1. Os2Si3 (P-4c2, #116): HSE06 calculated Eg (direct) 1.423 eV [expt.: Os2Si3 (Ru2Si3 type, orthorhombic, Pbcn): band gap 2.3 eV (300 K, direct)]
2. Ca2Ni6P5 (I4/mmm), +1.5% uniaxial strain along [001]: MACE-MPA-0 (machine-learned potential) average volume per atom 13.9 Å³ per atom